Computed values

r2SCAN+rVV10 shifted to the HSE06 gap run on Cs3ScS3 in No. 12 finished: static refractive index n(0) = 1.90, electronic contribution to the dielectric constant = 3.61, real refractive index (589 nm) = 1.97, long-wavelength birefringence = 0.074, birefringence value (Δn) at λ = 589 nm = 0.089, Vd = 18
r²SCAN run on Sc5Mg2Ni2Au in No. 127 finished: average Sc Bader charge = 1.36 e, average Mg Bader charge = 0.62 e, average Ni Bader charge = -2.85 e, average Au Bader charge = -2.35 e
r²SCAN run on TiTaPd6 in No. 123 finished: Fermi-level density of states = 0.74 per eV per atom
r2SCAN+U run on Y2CrVO8 in F222 finished: elastic stiffness constant C11 = 321 GPa, elastic stiffness constant C12 = 86.0 GPa, elastic stiffness constant C13 = 91.9 GPa, elastic stiffness constant C22 = 161 GPa, elastic stiffness constant C23 = 130 GPa, elastic stiffness constant C33 = 168 GPa
r²SCAN run on MgZrRhZn in No. 216 finished: mean Bader atomic volume of magnesium = 5.6 Å³, mean Bader atomic volume of zirconium = 14.6 Å³, mean Bader atomic volume of rhodium = 27.3 Å³, mean Bader atomic volume of zinc = 19.8 Å³
r²SCAN run on MgTa2Ir3Sb3 in No. 9, 193Ir Mössbauer effect finished: mean isomer shift δ with respect to metallic iridium = 0.50 mm/s
r²SCAN run on ThRh in No. 63 finished: calculated bandgap energy = 0.0 eV; vs measured: band gap = 0 eV (B_f, a metal, no gap)
r²SCAN run on TaCuZnGa in Pmmm finished: Ta 5d partial density of states at the Fermi level per eV per Ta atom = 0.87, Cu 3d partial density of states at the Fermi level per eV per Cu atom = 0.12, Zn 3d partial density of states at the Fermi level per eV per Zn atom = 0.014, Ga 4s partial density of states at the Fermi level per eV per Ga atom = 0.003, Ga 4p partial density of states at the Fermi level per eV per Ga atom = 0.095
r²SCAN run on ZnCrN2 in I-42d finished: C_abs/V of a small sphere in water (400–700 nm) = 14 μm²/μm³, C_abs/V of a small sphere in water (700–1350 nm) = 5.0 μm²/μm³
r2SCAN+rVV10 run on CsAgOsBr6 in P312 finished: Os-projected spin moment magnitude from a calculation with spin-orbit coupling = 1.08 μ_B
r2SCAN+rVV10 run on HfSbTe in No. 71 finished: compression modulus = 85 GPa
r²SCAN run on Cu6GeMoS8 in No. 216 finished: average Cu Bader charge = 0.59 e, average Ge Bader charge = 1.37 e, average Mo Bader charge = 1.51 e, average S Bader charge = -0.80 e
r²SCAN run on pure-silica zeolite A (SiO2) finished: effective mass of electrons = 0.79 m_e; vs measured: SiO2 (amorphous): electron mass = 0.5 m_e (film, tunnelling effective mass, thermally grown thin oxide, Fowler-Nordheim tunnelling)
r²SCAN run on Ca3Pd4Si4 in I-43m finished: Fermi-level density of states = 0.44 per eV per atom
r2SCAN+rVV10 run on C13H9NO3 in P-1 finished: hole effective mass along the b axis = 3.8 m_e
r²SCAN run on BaAl2(P2O7)2 in No. 2 finished: elastic stiffness constant C24 = 8.4 GPa, elastic stiffness constant C25 = -0.8 GPa, elastic stiffness constant C26 = -19.4 GPa, elastic stiffness constant C34 = 3.8 GPa, elastic stiffness constant C35 = -4.4 GPa, elastic stiffness constant C36 = -10.9 GPa
r²SCAN run on half-Heusler ZrCoSb in No. 216 finished: effective mass of electrons = 1.50 m_e
r2SCAN+rVV10 run on CeCl6F2 in P-1 finished: effective mass of electrons = 33.00 m_e
r²SCAN run on ScFe3C in No. 221 finished: d ln μ/d ln V of the magnetic moment μ = 2.29, inverse volume compressibility = 109 GPa
r2SCAN+U run on SrNi2F6 in No. 162 finished: volume per atom = 14 Å3/atom
r²SCAN run on Li3Si9B36C in R3m finished: absorptive part of the interband relative permittivity at 3 eV = 0.46, absorptive part of the interband relative permittivity at 5 eV = 11
r²SCAN run on VRh3Zn2 in No. 123 finished: C_abs/V of a small sphere in water (400–700 nm) = 10 μm²/μm³, C_abs/V of a small sphere in water (700–1350 nm) = 4.3 μm²/μm³
r²SCAN run on AcAlWO6 in P-31c finished: electric field gradient Vzz at W = 2.90 ×10²¹ V/m², quadrupole asymmetry parameter for tungsten = 0.00, electric field gradient Vzz at O = 2.02 ×10²¹ V/m², quadrupole asymmetry parameter for oxygen = 0.31, O quadrupolar coupling magnitude = 1.25 MHz, highest ν_NQR(O) = 0.368 MHz
r2SCAN+U run on Ag2ZnNiF6 in P-1 finished: compression modulus = 100 GPa